Calculated properties

formula & symmetry & case & method & remark & substitutional energy [eV] \\
\hline
SnSi$_5$Ge$_6$ & P2 & substitutional P on the Ge site (next to 3 Si and 1 Sn), 1-in-12 replacement & GGA-PBEsol & doubtful & 0.22 \\
Mo$_6$VTi & P4/mmm & substitutional Sn on the vanadium site, 1-in-4 replacement & MACE-MPA-0 (machine-learned potential) & - & 1.22 \\
GaAg$_3$Mg$_4$ & P4/mmm & substitutional Sn on the Mg site (8-fold site), 1-in-16 replacement & r2SCAN meta-GGA & doubtful & 0.71 \\
RhMn$_3$Nb$_2$ & P6$_3$/mmc & substitutional Ru on the Rh site, 1-in-6 replacement & r2SCAN+SOC & - & 0.35 \\
Ba2ScZrO6 & Fm-3m & Ti substituting for Zr, 1 in 4 & MS0 & doubtful: it includes the strain energy of another functional's geometry & 0.74 \\
Cu$_4$CaP$_2$ & R$\bar{3}$m & substitutional Si on the P site, 1-in-8 replacement & GGA-PBEsol & - & 0.70 \\
alpha-Ga$_2$O$_3$ & - & substitutional Si on the Ga site, 1-in-16 replacement & r2SCAN+D3(BJ) & doubtful: it includes the strain energy of another functional's geometry & 0.45 \\
Sn5Ge3Si4 & P3m1 & As substituting for Ge (next to 3 Ge and 1 Sn), 1 in 9 & SevenNet-0 (machine-learned potential) & - & 0.06 \\
In2GaAlAs4 & I-42m & Si substituting for Ga, 1 in 5 & DFT-LDA & doubtful: it includes the strain energy of another functional's geometry & 1.12 \\
B2 CuPd & - & substitutional Ta on the Cu site, 1-in-16 replacement & MACE-MPA-0 (machine-learned potential) & - & -1.68 \\
FeTaSi & Pnma & substitutional W on the Ta site, 1-in-8 replacement & GGA-PBEsol & - & 0.80 \\
BaSrPd2P2 & P-3m1 & selenium on the phosphorus site, 1 in 8 & r2SCAN meta-GGA & doubtful & -0.91 \\
B2 AlIr & - & substitutional Sn on the Ir site, 1-in-16 replacement & DFT-LDA & doubtful: it includes the strain energy of another functional's geometry & 4.52 \\
CdY$_2$Ge$_2$ & P4/mbm & substitutional Au on the Cd site, 1-in-6 replacement & HSE06 hybrid DFT & doubtful: it includes the strain energy of another functional's geometry & -0.21 \\
CuZn3InS5 & P1 & Ga substituting for In (site 1 of 2), 1 in 4 & r2SCAN+D3(BJ)-ATM & - & -0.22 \\
Ta$_3$B$_2$ & P4/mbm & substitutional In on the Ta site (12-fold site), 1-in-18 replacement & PET-OMat-S (machine-learned potential) & - & 2.12 \\